Computed values

- Cu-Al compound Cu2Al3 (space group P-3m1): r²SCAN+rVV10 electronic DOS in a window of about ±0.4 eV centered on the Fermi energy 0.222 states/eV per atom
- strontium palladium bismuth antimonide Sr3Pd4Bi2Sb2 (space group P-3m1), Pb-on-Bi substitution (Pb_{Bi}), substituted fraction x = 1/8: DFT-HSE06 electronic DOS in a window of about ±0.4 eV centered on the Fermi energy 0.263 states/eV per atom
- Sr-Zn-In-Ga compound SrZn2InGa (space group I4mm), neutral vacant Zn site (Va_{Zn}), 25-atom host supercell: HISS electronic DOS in a window of about ±0.4 eV centered on the Fermi energy 0.335 states/eV per atom
- NiSi (space group Pmmn), Ga substituting for Ni, 1 in 16: r²SCAN+rVV10 electronic DOS in a window of about ±0.4 eV centered on the Fermi energy 0.336 states/eV per atom
- vanadium niobium oxide VNbO4 (space group Pmma): DFT-PBEsol (remark: doubtful: the moment doesn't fit the electron count, so bands are partly filled on this k-mesh) electronic DOS in a window of about ±0.4 eV centered on the Fermi energy 0.336 states/eV per atom, spin polarization near the Fermi level 65.59 %, highest spin moment of any atom 1.244 μB
- scandium iron silicide ScFe4Si2 (space group P4_2/mnm), neutral vacant Fe site (Va_{Fe}), 28-atom host supercell: DFT-HSE06 electronic DOS in a window of about ±0.4 eV centered on the Fermi energy 0.433 states/eV per atom, spin polarization near the Fermi level -22.68 %, total spin moment m_s of the cell 37.33 μB, highest spin moment of any atom 2.825 μB
- Au-Cu compound Au3Cu (space group Pm-3m), Hf-on-Au substitution (Hf_{Au}), 8.33% Hf substitution: DFT-r2SCAN electronic DOS in a window of about ±0.4 eV centered on the Fermi energy 0.373 states/eV per atom
- ZrCuGa (space group F-43m), neutral Zr-on-Ga antisite, 48-atom cell: DFT-HSE06 electronic DOS in a window of about ±0.4 eV centered on the Fermi energy 0.227 states/eV per atom
- Au-Ag-In compound AuAg5In2 (space group Pbam), neutral vacant Au site (Va_{Au}), 32-atom host supercell: DFT (LDA) electronic DOS in a window of about ±0.4 eV centered on the Fermi energy 0.304 states/eV per atom
- hafnium niobium aluminum carbide Hf4Nb2Al3C3 (space group C2/c), neutral C interstitial (C_{i}), 24-atom host supercell: DFT-PBEsol electronic DOS in a window of about ±0.4 eV centered on the Fermi energy 0.376 states/eV per atom
- W-Mo-Pt compound WMo8Pt3 (space group P2/m), neutral Pt on the Mo site (Pt_{Mo}) (site 4 of 5), 24-atom host supercell: HISS electronic DOS in a window of about ±0.4 eV centered on the Fermi energy 0.565 states/eV per atom
- SrMg8Zn4 (space group C2/m), neutral Zn-on-Mg antisite (12-fold site), 26-atom cell: optB88-vdW (remark: doubtful) electronic DOS in a window of about ±0.4 eV centered on the Fermi energy 0.354 states/eV per atom
- Sc-Ti-Fe compound ScTi2Fe3 (space group P4/mmm), W-on-Ti substitution (W_{Ti}), substituted fraction x = 1/8: DFT-r2SCAN electronic DOS in a window of about ±0.4 eV centered on the Fermi energy 0.329 states/eV per atom
- scandium manganese carbide ScMn2C2 (space group Fddd): HSE12s electronic DOS in a window of about ±0.4 eV centered on the Fermi energy 0.227 states/eV per atom
- Ca3LaPt8 (space group Cm), Y substituting for Ca (next to 4 Ca and 12 Pt), 1 in 9: DFT-r2SCAN electronic DOS in a window of about ±0.4 eV centered on the Fermi energy 0.567 states/eV per atom
- Mo5B3 (space group Fmmm), S substituting for B (10-fold site), 1 in 12: r²SCAN+SOC electronic DOS in a window of about ±0.4 eV centered on the Fermi energy 0.532 states/eV per atom